Simulation summary

Calculations on the band of the skeletal bend at CH bonded to two C and Ru (mixed with the skeletal bend at CH bonded to two C and two Ru; antisymmetric Ru-C stretch of CH bonded to two C and Ru; the 4th highest in wavenumber of 4 such; one mode per cell) at the reacting site after the step RuCp2 → C10H9Ru* + H* (RuCp2 dissociates at a C-H bond of a ring) on bare Ru(0001) (1.0 nm² cell) with r2SCAN+rVV10 (remark: not checked against measurements; the product may have lower forms) yield an out-of-plane IR intensity per cell of 0.0 km/mol.
With r2SCAN+rVV10, we obtain for WS2 in P6_3/mmc, #194 (2H phase, sheared along [-12-10] on (10-10), remaining stresses zero) (remark: past the first instability in r2SCAN+rVV10) a lowest Christoffel eigenvalue ρv² over all propagation directions at 14% shear strain of -0.2 GPa, a lowest Christoffel eigenvalue ρv² over all propagation directions at 17.5% shear strain of -4.1 GPa and a lowest Christoffel eigenvalue ρv² over all propagation directions at 21% shear strain of -8.4 GPa.
Calculations on the reaction SiH3(g) + Cl* → SiH3Cl(g) (abstraction by a radical) at a surface Sn atom next to Ge on Cl-terminated Ge(001)-(2×1) (in-plane supercell area 2.56 nm²) with RPBE//r2SCAN+rVV10 (remark: r2SCAN+rVV10 missed its lab check on barriers; no saddle was found) yield an energetic span of the reaction path, desorption included (largest rise from any state to a later one) of 0.00 eV.
With transition-state theory with Eckart tunneling on CCSD(T)//ωB97X-D3(BJ), we obtain for RuCl2(CO)2 + CH4 → RuH(CH3)Cl2(CO)2 (gas phase, oxidative addition) (remark: the same calculation in ωB97M-V missed its lab check on rates; a lower saddle may exist; may be far slower at low pressure; its basis overbinds saddles with such heavy atoms, so the barrier is probably too low) a log10 k_HPL at 100 °C (k in cm³/molecule/s) of -29.2, a log10 k_HPL at 200 °C (k in cm³/molecule/s) of -25.8, a log10 k_HPL at 300 °C (k in cm³/molecule/s) of -23.5 and a log10 k_HPL at 400 °C (k in cm³/molecule/s) of -21.8.
With HISS, we obtain for the Mg_B defect in h-BN in P6_3/mmc, #194 (overall spin moment 2 μB when the defect charge is +1, 1 μB when it is 0) (remark: it has rearranged away from the named sites; such barriers missed their lab check, and real ones can be far lower) a ΔEb for hole capture, q = 0 (classical, from potential energy curves along the configuration coordinate) of 0.19 eV and an Eb (Marcus), hole capture, q = 0 of 0.12 eV.
Calculations on S at the O site near the interface of a-Al2O3 on ML MoS2 (at a depth of 6.6 Å in amorphous Al2O3 from interface 1, 3-fold coordinated by Al) with HISS (remark: one site in one model; a metastable level in HSE06; includes a wider rearrangement of the stack; the same calculation in HSE06 missed its lab check) yield a defect level (+2/+1) above the valence band edge of monolayer MoS2 of 1.92 eV.
Calculations on the ligand transfer Cl* + Ga(CH3)3 → CH3* + GaCl(CH3)2, which hands CH3 to a top Hf atom (originally bonded to 4 O and 3 Cl) on HfO2(-111) (monoclinic, chlorinated surface, 9.2 Cl/nm²) (1.31 nm² slab cell) with r2SCAN+rVV10 (remark: this method missed its lab check on barriers; a far lower form of the product probably exists; a lower path may exist; includes the strain of a crowded layer; the saddle may be that of another motion) yield an Ea,rev (from the adsorbed products) of 1.15 eV.
With DFT-r2SCAN, we obtain for the V_Ga-Al_Ga associate in wurtzite GaN (charge -1, C1 symmetry, local vibrational mode: the highest of 5, mainly a stretch of N-Al) a wave number within the harmonic approximation of 829 1/cm and a harmonic wavenumber after ¹⁴N → ¹⁵N isotope substitution at an N site 1.81 Å from the defect Al atom of 808 1/cm.
Calculations on the reaction Si2H6(g) → SiH3* + SiH3* (dissociative adsorption) at the two atoms of one dimer (bare As and bare As) on clean GaAs(001)-(2×4)β2 (dimer of the uppermost layer, lateral cell area of 2.55 nm²) with r2SCAN+rVV10 yield a R_Si–As (product, shorter of two bonds formed) of 2.35 Å and a longer of the two new Si-As bond distances in the product of 2.38 Å.
With DFT-r2SCAN, we obtain for the Se_Si-Pt_Si associate in diamond cubic Si in Fd-3m, #227 (overall spin moment 0 μB when the defect charge is +2, 1 μB when it is +1) (remark: such energies were too low in their lab check) a classical (Franck-Condon) emission energy for radiative electron capture at charge +2 of 0.57 eV, an E_abs for electron photoemission to the conduction band from q = +1 (vertical) of 0.76 eV and a Franck-Condon photoionization energy for hole release from charge +2 of 0.20 eV.
With RPBE//rev-vdW-DF2, we obtain for the reaction SiH3CH3* → SiH2CH3* + H* on Si-terminated MnP-type RhSi(011) (axes b < a < c) precovered with 8.8 CH3 per nm² (1.58 nm² cell) (remark: the layer has a lower arrangement that the search missed; the barrier may be too high, as the path starts above the reactants' lowest state; counts from the reactant's rearranged layer; the top may be too high, as its layer is in a higher form than the reactant's; the search may have missed a lower arrangement of the layer) an apparent activation energy relative to the gas-phase reactant of 2.32 eV.
With r2SCAN+rVV10, we obtain for the band of the antisymmetric deformation of CH3 bonded to Al and Rh (mixed with the antisymmetric deformation of CH3 bonded to Al; the higher in wavenumber of 2 such; one mode per cell) at the reacting site before the step Cl* + AlMe2* → AlMe2Cl (earlier: AlMe2Cl monomer dissociates at its bond to Cl) on adsorbate-free Rh(111) (1.0 nm² per periodic cell) (remark: not checked against measurements) an out-of-plane IR intensity per cell of 0.0 km/mol.
Calculations on the reaction Ir(Me-amd)(CO)2* → Ir(CO)2* + Me-amd* on Ir(111) precovered with 5.0 C2H5 per nm² (1.61 nm² cell, Me-amd: N,N'-dimethylacetamidinate) with rev-vdW-DF2 (remark: this method missed its lab check on clean surfaces' barriers; the barrier may be far too high, as the path may not begin at the reactant's lowest pose; the saddle has no imaginary mode on a rigid slab; the saddle is mainly another motion than the bond's breaking) yield an intrinsic activation energy of the surface step, from the adsorbed reactant of 1.42 eV, an apparent activation energy relative to the gas-phase reactant of 0.11 eV and an ETS(covered) − ETS(clean), both relative to the gas phase of 3.19 eV.
With DFT-r2SCAN, we obtain for GaSb in F-43m, #216 ((111)[-1-12] shear loading, all other σij = 0) a separation of the gallium–antimony neighbours most extended by the load when sheared to 17.5% strain of 2.707 Å, a separation of the gallium–antimony neighbours most extended by the load when sheared to 21% strain of 2.732 Å, a separation of the gallium–antimony neighbours most extended by the load when sheared to 24.5% strain of 2.763 Å, a separation of the gallium–antimony neighbours most extended by the load when sheared to 26.8% strain of 2.786 Å, a separation of the gallium–antimony neighbours most extended by the load when sheared to 28% strain of 2.800 Å and a separation of the gallium–antimony neighbours most extended by the load when sheared to 29.8% strain of 2.820 Å.
Calculations on a C atom (in C4H10Ga; bonded to 3 H and C; one of 2 alike) of the adsorbed product of the step GaEt3 → GaEt2* + Et* on clean TiN(100) (at a coverage of 0.86/nm²) with PBEsol ΔSCF on r2SCAN+rVV10 geometries (remark: not checked against measurements; the product may have lower forms; the hole is probably overscreened in this small cell; a charge-transfer final state, so the main line may lie higher) yield a C 1s core-level shift vs. C bonded to 3 H and C in gaseous TEGa (adsorbate-free surface work function added) of -1.94 eV.
With RPBE//rev-vdW-DF2, we obtain for atomic H on Al-precovered (13.2 nm⁻²) Al/Co-terminated CoAl(110) (slab cell with a surface area of 0.91 nm²) (remark: the same calculation in rev-vdW-DF2 missed its lab check on clean surfaces; the surface itself rearranges) a H2(g)-referenced formation energy of -0.31 eV and an adsorption energy difference from the bare surface (positive if weaker) of 0.29 eV.
Calculations on the etch step (*O)2SiCl2 + HCl(g) + H2O(g) → (*O)SiCl3 + *OH + H2O(g) (HCl breaking the Si-O back bond, with H2O as the proton's relay; once the site has reacted with 1 HCl) on α-cristobalite SiO2(101) with a surface Cl concentration of 4.9 × 10¹⁴ atoms/cm² (A_cell = 1.63 nm²) with r2SCAN+rVV10 (remark: this method missed its lab check on barriers) yield an activation energy from the adsorbed state of 1.51 eV, a ΔE‡ measured from the separated reactants of 0.85 eV, a reverse barrier height measured from the adsorbed product state of 0.64 eV and an overall reaction barrier, taken as the greatest climb from any state to a later one on the energy profile including desorption of 1.51 eV.
Calculations on an O atom (neighbours Ga at 1.78 Å (which has 5 O), Ga at 1.78 Å (4 O); 3.88 Å from the defect) at an O vacancy (charge 0; the missing O was bonded to 2 In and 2 Ga; nearest metals Ga at 1.0 Å, Ga at 2.2 Å, In at 2.2 Å, In at 2.8 Å and Ga at 3.2 Å) in amorphous oxide of In and Ga in the atomic ratio 1:5 with DFT-r2SCAN (remark: not checked against measurements; a learned potential made the glass; with the core hole its sign may differ) yield an initial-state O 1s binding energy relative to the average for oxygen in the defect-free film of -0.90 eV and an O 1s BE shift (initial state only, same atom, defective minus pristine) of -1.08 eV.
With LAK on r2SCAN geometries, we obtain for α-phase Ga2O3 (space group R-3c) with 3.12% of the Ga atoms replaced by Ti (1.3×10²¹ cm⁻³) (periodic charge-neutral dopants, lattice of the undoped crystal from r2SCAN, site point group 1, no spin-orbit coupling) (remark: not checked against measurements; another form is close in energy, and other methods may prefer it) a valence-band shift ΔEv relative to the undoped crystal, aligned at the host cores of -0.018 eV, an unfolded spectral weight of the valence band maximum of 97 %, a Ti character of the VBM of 0.1 %, an exchange splitting of the valence band maximum (minority minus majority spin) of 0.003 eV, an EC(doped) − EC(undoped) with the host cores aligned of 0.102 eV and a spectral weight retained by the conduction band edge of 97 %.
Calculations on an ordered monolayer of the amine C18H39N (R-NH2 → RNH2*, R = octadecyl) on adsorbate-free rutile-type GeO2(110) (molecules packed at 2.8 per nm², 1 to a cell) with BEEF-vdW on rev-vdW-DF2 geometries (remark: not checked against measurements; sensitive to the slab's thickness) yield a per-molecule reaction energy ΔEr (from the uncoated surface and gaseous reactant, ΔEr < 0 favorable) of -2.50 eV.
With r2SCAN+rVV10, we obtain for W_6 on clean monoclinic WO3(001) (putative global minimum, unreacted with the surface) (remark: this method missed its lab check; rests on an intact structure that is metastable against reacting with the surface) an E_f/atom, referenced to the bulk metal of 2.25 eV, an Eb = (E_slab + n E_atom − E_cluster/slab)/n of 6.10 eV and an energy cost of dividing into two surface-bound clusters with 3 and 3 atoms of 0.63 eV.
Calculations on the S_i defect in WN in Pm-3m, #221 (lowest-energy site, S kicks out N and occupies its site, S coordinated by 4 W and 8 N, host N displaced off-lattice, S referenced to H2S with H2 as by-product) with r2SCAN+rVV10 on rescaled r2SCAN geometries (remark: not checked against measurements; the lowest interstitial has a host atom off its site, which may take a high barrier to reach; in the undisturbed crystal it would dissolve less, bind to vacancies more strongly and perhaps move faster) yield an energy of solution ΔE_sol (ZPE not included) of 2.84 eV and a solution energy with zero-point vibrational energy (ZPVE) evaluated at the r2SCAN level of 2.78 eV.
With r2SCAN on r2SCAN+rVV10 geometries, we obtain for a free-standing (101) slab of tetragonal (P42/nmc) Hf0.5Zr0.5O2 with 6 cation layers (indexed on a 3.6 × 3.6 × 5.2 Å cell, Hf and Zr in alternate planes, with 2 H2O taken up on each face, doped with 2 La for Hf and 1 O vacancy per 45 Å² cell, dopants in the middle layers) (remark: not checked against measurements; the doped film is only metastable; sensitive to the arrangement of H; its sign can depend on which middle layer the dopants took) a vacuum-level offset relative to its undoped value (high-E_vac face minus low-E_vac face, labelled prior to doping) of -0.04 eV.
Calculations on antimony impurity atoms dissolved in WC in P-6m2, #187 (rich limits from the elemental reference phases or the onset of spontaneous vacancy formation, neglecting secondary compound phases) with DFT-r2SCAN (remark: this method missed its lab check) yield an activation energy for W-vacancy-mediated diffusion at equilibrium under W-rich conditions, referenced to the most stable site of 9.93 eV, a W-rich equilibrium activation enthalpy of diffusion via V_C, with its most stable site as the zero of energy of 8.19 eV, a C-rich equilibrium activation enthalpy of diffusion via V_W, with its most stable site as the zero of energy of 9.47 eV and an activation energy for C-vacancy-mediated diffusion at equilibrium under C-rich conditions, referenced to the most stable site of 9.58 eV.